Computed values

Bromine-site selenium (site 1 of 2) in Tl2ReBr6 (C2/m) (1-in-24 replacement) was studied in r2SCAN meta-GGA (remark: not the ground state), where its net spin moment of the cell equals 11 μB and its largest spin moment on one atom equals 2.127 μB.
Aluminum-site titanium (site 1 of 2) in In4Al2P5As (Pmm2) (1-in-4 replacement) was studied in DFT (PBEsol) (remark: doubtful), where its net spin moment of the cell equals 0.969 μB.
Cadmium-site gallium in MgCd3Te4 (P-43m) (1-in-12 replacement) was studied in DD-r²SCANH (remark: doubtful), where its net spin moment of the cell equals 1 μB.
Oxygen-site arsenic in alpha-Li2O (1-in-16 replacement) was studied in MN15-L, where its net spin moment of the cell equals 1 μB.
Within mTASK, the neutral potassium vacancy in CsK2RhO2 (I4/mmm) (30-site supercell) is found to have a net spin moment of the cell of 9 μB and a largest spin moment on one atom of 1.278 μB.
Oxygen-site sulfur in Cs4RuO4 (I4/m) (1-in-16 replacement) was studied in DFT (PBEsol) (remark: not the ground state), where its net spin moment of the cell equals 8 μB and its largest spin moment on one atom equals 1.053 μB.
Tin-site sodium in SnS2 (I41/amd) (1-in-8 replacement) was studied in r2SCAN meta-GGA (remark: doubtful: the k-mesh, or the interpolation on it, may be too coarse), where its net spin moment of the cell equals 0.333 μB and its largest spin moment on one atom equals 0.084 μB.
Within mBJ, aluminum-site chromium in YAP (YAlO3) (1-in-8 replacement) is found to have a net spin moment of the cell of 3 μB and a largest spin moment on one atom of 2.703 μB.
Within r²SCAN+D3(BJ)-ATM, silicon-site palladium in orthorhombic BeSiN2 (1-in-16 replacement) is found to have a net spin moment of the cell of 2 μB and a largest spin moment on one atom of 0.645 μB.
Iridium-site manganese in Mg6IrBi2 (P31m) (1-in-6 replacement) was studied in r²SCAN+rVV10 (remark: doubtful), where its net spin moment of the cell equals 3.381 μB.
Within r2SCAN meta-GGA, a neutral F vacancy (site 3 of 3) in K2H2FeOF5 (C2/c) (44-atom cell) is found to have a net spin moment of the cell of 19 μB and a largest spin moment on one atom of 4.068 μB.
A neutral Sb-on-Al antisite (next to 4 Sb) in Ga2Al4AsSb5 (C2) (36-atom cell) was studied in mBEEF, where its net spin moment of the cell equals 0.001 μB and its largest spin moment on one atom equals 0.000 μB.